First-principles data

Cl3Zr [C2/m] by hybrid DFT (HSE06) => calculated smallest direct band-gap energy Eg,dir 1.48 eV
CrO6TeYb [P2_12_12] by r2SCAN+U => calculated smallest direct band-gap energy Eg,dir 0.52 eV
CdF6Tl4 [I4/mmm] by HSEsol => calculated smallest direct band-gap energy Eg,dir 4.05 eV, ρ 8.05 g/cc, energy relative to the most stable decomposition products 22 meV per atom
Al2BeS4 [I-42m] by hybrid DFT (HSE06) => calculated smallest direct band-gap energy Eg,dir 3.97 eV
cordierite (Al4Mg2O18Si5) by DFT (r2SCAN) => calculated smallest direct band-gap energy Eg,dir 5.62 eV
Hg2SO4 [P2/c] by hybrid DFT (HSE06) => calculated smallest direct band-gap energy Eg,dir 4.25 eV, ρ 6.66 g/cc, energy relative to the most stable decomposition products -91 meV per atom
CuInSe4Sn [I-4] by hybrid DFT (HSE06) => calculated smallest direct band-gap energy Eg,dir 1.28 eV
full-Heusler AlRu2Ta by hybrid DFT (HSE06) => calculated smallest direct band-gap energy Eg,dir 0.92 eV